DFT results

According to r2SCAN meta-GGA, rhombohedral Co2CuNi [R-3m] has a mean Bader basin volume (Co) of 10.9 Å³, a mean Bader basin volume (Ni) of 10.8 Å³ and a mean Bader basin volume (Cu) of 11.1 Å³.

According to r2SCAN+rVV10 shifted to the HSE06 gap, LiTcO4·3H2O [P63mc] has a refractive index at 589 nm (across c) of 1.89 and a refractive index at 589 nm (along c) of 1.85.

According to r2SCAN meta-GGA, tetragonal Cu2RhZr [I-4m2] has a volume of 15 Å³/atom.

At the r2SCAN+rVV10 level, Nb2NiSe4S2 [C2/m] shows an interband ε2 (3 eV) of 9.2 and an interband ε2 (5 eV) of 11.

At the r2SCAN meta-GGA level, orthorhombic Ba3ZnB5O10(PO4) (BZBP) [Pmn2_1] shows a shear modulus of 42.9 GPa, a Young's modulus of 109 GPa, a Poisson ratio of 0.27, a density of 4.32 g/cm³, a hydrostatic bulk modulus of 80.3 GPa and a universal anisotropy index of 0.63.

At the r2SCAN meta-GGA level, rhombohedral O12Tl6U [R-3] shows a distance to the next valence band of 0.04 eV.

At the r2SCAN meta-GGA level, Ca2Rh2In [P4/mbm] shows an elastic constant (C11) of 137 GPa, an elastic constant (C12) of 79.2 GPa, an elastic constant (C13) of 46.4 GPa, an elastic constant (C33) of 107 GPa, an elastic constant (C44) of 32.0 GPa and an elastic constant (C66) of 46.6 GPa.

At the r2SCAN+rVV10 level, tetragonal Al2S2Se [I4_1md] shows a mean electron mass of 0.39 m_e.